Simulation summary

compound & case & method & remark & result \\
\hline
clean Mo(110) & N atom (bonded to 2 C and Si) of intact adsorbed SiH2(NMe2)2, surface coverage 0.89 nm⁻² & RPBE ΔSCF on r²SCAN+rVV10 geometries & its lab check passed, but had no case like this & binding energy of the N 1s photoemission line (zero at the Fermi level, calibrated using one measured line) 398.43 eV \\
polar orthorhombic (Pca21) ZrO2 with Sc on 6.25% of the cation sites and Mo on 3.12% of the cation sites & stress-free, one quasi-random Zr29Sc2MoO64 cell, uniform polarization reversal through the tetragonal structure & r²SCAN+rVV10 & not checked against measurements & switching barrier E$_b$ 33.4 meV per formula unit; ΔE between final and initial polarization states, E$_{final}$ − E$_{initial}$, with dopants kept on their original sites -0.8 meV per formula unit; P$_{sp}$ (half the switching charge along c) 53.2 μC cm⁻² \\
amorphous SiO2 on amorphous InGaZnO4 & added N atom (bonded to 2 O at 1.17 to 1.37 Å with an angle of 113°; 0.5 Å into the amorphous InGaZnO4 from the interface) at an O vacancy with added N (charge +5; 0.5 Å into the amorphous InGaZnO4 from the interface) in a stack & HSE & one small model of the interface; includes a wider rearrangement of the stack; an unsure alignment; atoms move off their sites; the passivant doesn't stay bonded at the defect & q$_{IAO}$(N) in the ground state 0.33 e \\
pristine monoclinic HfO$_2$(001) & surface Hf atom (bonded to 6 O; 0.9 Å below the adsorbate-free surface's top heavy atom) beside intact adsorbed BCl3, surface coverage 0.95 nm⁻² & PBEsol ΔSCF on r²SCAN+rVV10 geometries & its lab check passed, but had no case like this; the surface is metastable, as it has a lower form; its calibration, in a metal, may not carry over; at best metastable, as a reacted form is lower; a bond of the surface opens; less sure for a transition metal in a compound & E$_B$(Hf 4f7/2) (adsorbate-free surface E$_{vac}$ = 0, calibrated to one experimental line) 21.74 eV \\
the reaction H2* + F* → HF* + H* on Al-terminated D023-ZrAl3(110) & - & rev-vdW-DF2 & this method missed its lab check; no saddle was found on the path & E$_{max}$(proposed path) − ΣE(separately adsorbed reactants) 1.52 eV \\
OH-terminated amorphous InGaZnO$_4$ (6.9 OH nm⁻²) & band of the Hf-Cl stretch of Cl bonded to Hf (mixed with the motion of the slab's own bonds; one mode per cell) at the reacting site before the step O-HfCl3* + H2O → O-HfCl2(OH)* + HCl (earlier: HfCl4 binds at O-H and loses Cl as HCl), cell covering 1.2 square nanometres & GGA-PBEsol & not checked against measurements; one small patch, and a learned potential made the glass; other bonds also changed, which the equation doesn't show; less sure, as it couples to atoms that were held & absolute IR intensity A per cell (E-field perpendicular to the surface) 0.0 km/mol \\
reaction ScI3* + Al* → ScI2* + AlI* on Al/Sc-terminated Al3Sc(111) precovered with 16.4 Al per nm² & 1.16 nm² of surface per periodic cell & rev-vdW-DF2 & this method missed its lab check on clean surfaces' barriers; the surface itself rearranges & ΔΔE_TS (covered − clean, each vs. gas phase) 0.12 eV \\
initially clean Al(111) with 14.5 F atoms added per nm² & recoil ejection of AlF from the surface, kick along the outward normal to the group AlF as a whole, which has 1 Al-Al and 4 Al-F bonds to the surface and whose Al lies 1.46 Å below the highest atom, 0.83 nm² cell at 0 K, one trajectory after a recoil of 8.315 eV, the departing fragment being the kicked atoms with any ligands that hung on them, less any that have broken away & r²SCAN molecular dynamics & - & normal-component kinetic energy of the leaving fragment at 9 fs 6.69 eV; normal-component kinetic energy of the leaving fragment at 20.97 fs 3.58 eV; normal-component kinetic energy of the leaving fragment at 34.83 fs 1.96 eV; normal-component kinetic energy of the leaving fragment at 55.68 fs 1.21 eV; normal-component kinetic energy of the leaving fragment at 79.76 fs 0.96 eV; normal-component kinetic energy of the leaving fragment at 105.59 fs 0.63 eV \\